Calculated properties

Q: What does r2SCAN meta-GGA give for interstitial Cl in Hf3ZrN4 (space group P63/mmc) (remark: with one N atom pushed out of its site, with the framework broken)?
A: The binding energy of a single interstitial Cl atom is -6.13 eV.

Task: estimate the r2SCAN meta-GGA result for a Cl interstitial (Cl_i) in Ti2CN (space group R-3m, #166) (remark: sensitive to the k-mesh, with the framework broken).
Answer: binding energy of a single interstitial Cl atom -5.37 eV

Q: What does r2SCAN meta-GGA give for a Cl interstitial (Cl_i) in Zn2Mo3N (space group P4132, #213)?
A: The binding energy of a single interstitial Cl atom is -4.96 eV, the relaxation volume of one Cl interstitial is 24.2 Å3 and the change in total cell magnetisation on addition of one chlorine atom is 0.00 μ_B.

Task: estimate the r2SCAN meta-GGA result for a Cl interstitial (Cl_i) in Ni3Si2 (space group Cmcm, #63) (remark: with the framework broken).
Answer: binding energy of a single interstitial Cl atom -3.09 eV

Task: estimate the r2SCAN meta-GGA result for a Cl interstitial (Cl_i) in Al7CuSr2 (space group P-4m2, #115).
Answer: binding energy of a single interstitial Cl atom 0.78 eV, relaxation volume of one Cl interstitial 32.5 Å3 and change in total cell magnetisation on addition of one chlorine atom 0.00 μ_B

Q: What does r2SCAN meta-GGA give for a Cl interstitial (Cl_i) in Sn15Pr4Sr (space group P4/mmm, #123) (remark: with one Sn atom pushed out of its site, with the framework broken)?
A: The binding energy of a single interstitial Cl atom is 1.44 eV.

Q: What does r2SCAN+rVV10 give for a Cl interstitial (Cl_i) in Cu3SbTe4 (space group I-42m, #121)?
A: The binding energy of a single interstitial Cl atom is -0.26 eV, the relaxation volume of one Cl interstitial is 23.6 Å3 and the change in total cell magnetisation on addition of one chlorine atom is 0.00 μ_B.

Task: estimate the r2SCAN+rVV10 result for interstitial Cl in HgBiAs (space group P3m1) (remark: with the framework broken).
Answer: binding energy of a single interstitial Cl atom 1.16 eV

Q: What does r2SCAN meta-GGA give for a Cl interstitial (Cl_i) in Ti4GaN3 (space group P63/mmc, #194)?
A: The binding energy of a single interstitial Cl atom is -2.68 eV, the relaxation volume of one Cl interstitial is 16.4 Å3 and the change in total cell magnetisation on addition of one chlorine atom is 0.00 μ_B.

Task: estimate the r2SCAN meta-GGA result for interstitial Cl in Hf5N4 (space group R-3m).
Answer: binding energy of a single interstitial Cl atom -0.22 eV, relaxation volume of one Cl interstitial 11.6 Å3 and change in total cell magnetisation on addition of one chlorine atom 0.00 μ_B

Q: What does r2SCAN meta-GGA give for a Cl interstitial (Cl_i) in AlGe (space group P-1, #2)?
A: The binding energy of a single interstitial Cl atom is -0.14 eV, the relaxation volume of one Cl interstitial is 26.1 Å3 and the change in total cell magnetisation on addition of one chlorine atom is 0.00 μ_B.

Q: What does r2SCAN meta-GGA give for a Cl interstitial (Cl_i) in Al3Zr5N (space group P63/mcm, #193) (remark: in a cell of 18 atoms)?
A: The binding energy of a single interstitial Cl atom is 0.15 eV and the relaxation volume of one Cl interstitial is 17.8 Å3.